Simulation summary

Calculations on a metal with a share of the trapped electrons at interstitial H (charge -1; with two electrons trapped on metals) in amorphous InGaZnO4 of low density (4.75 g/cm³) with r²SCAN (remark: such values missed their lab check, which had only other elements; a learned potential made the glass; some sites may ionize in a larger cell; some sites include a lasting rearrangement of the glass; most sites are probably less stable than at charge +1) yield a mean magnitude of the ¹¹⁵In quadrupolar coupling constant C_Q over the 6 sites coordinated by 4 O of 278 MHz and a mean magnitude of the ¹¹⁵In quadrupolar coupling constant C_Q over the 3 sites coordinated by 5 O of 234 MHz.
With PBE0-D3(BJ)//ωB97X-D3(BJ), we obtain for the gas-phase dissociative ionization e⁻ + Zn(OH)(Me-amd) → Zn(OH)⁺ + Me-amd + 2 e⁻ (Me-amd: N,N'-dimethylacetamidinato) (remark: not checked against measurements) a thermochemical threshold E_th(0 K) of 12.22 eV.
With HSE06 on r²SCAN geometries, we obtain for InAs (F-43m) with Sn on 3.7% of the In sites (6.6×10²⁰ cm⁻³) (periodic array of neutral dopants, at the undoped r2SCAN+rVV10 lattice, no spin-orbit coupling) (remark: not checked against measurements) a n/N_D of 1 and a calculated E_g (undoped host) of 0.394 eV.
Calculations on atomic nitrogen adsorbed on the (110) surface of cubic molybdenum (Im-3m, no. 229) (unreconstructed, with the step along [1-11], on the vicinal (5 4 -1) surface with terraces 11.5 Å wide, one N per 8.1 Å of step, with N at the step, bonded to 1 Mo of the step's edge and 2 Mo of the terrace) with GGA-PBEsol (remark: not checked against measurements; on a coarse k-mesh; may be a saddle) yield an energy above the most favorable binding site at the step of 0.16 eV.